[LAK on r2SCAN geometries] amorphous In-Ga-Zn oxide (In:Ga:Zn = 1:2:1), O atom (bonded to 1 In and 2 Ga; 3.01 Å from the defect) at an O vacancy holding one H (charge +1; as H on metal; the missing O was bonded to 2 Ga and 1 Zn; nearest metals Ga at 1.6 Å, Zn at 2.6 Å, Ga at 2.7 Å, Ga at 2.9 Å and Ga at 3.1 Å) (remark: such values missed their lab check; a learned potential made the glass): quadrupole coupling C_Q of ¹⁷O = 4.34 MHz
[r2SCAN+rVV10//rev-vdW-DF2] nitrogen adatom on the (111) face of rhodium with a pre-existing adlayer of 1.9 2,4-pentanedionate ligands per nm², 1.57 nm² cell, acac: acetylacetonate (remark: the same calculation in rev-vdW-DF2 missed its lab check on clean surfaces; the slab's lower magnetic state isn't used): formation energy (against NH3(g) and H2(g)) = 0.35 eV
[rev-vdW-DF2] Al(CH3)2Cl(ads) → Al(CH3)2(ads) + Cl(ads) on Al3Ti(110) (Al termination, Al precoverage 17.1 nm⁻²), 1.4 nm² cell (remark: this method missed its lab check on clean surfaces' barriers; the clean surface's value is doubtful): energy of the transition state less that on the clean surface, both relative to the gas = 0.55 eV
[r²SCAN] monoclinic ZrO2, Cl–Ge defect pair (Cl_O–Ge_Zr), charge -1, on the O site with 3 Zr at 2.05 to 2.16 Å: Bader charge of O (one atom 4.9 Å from the defect's centre) = -1.30 e, Bader charge of O (one atom 5.0 Å from the defect's centre) = -1.30 e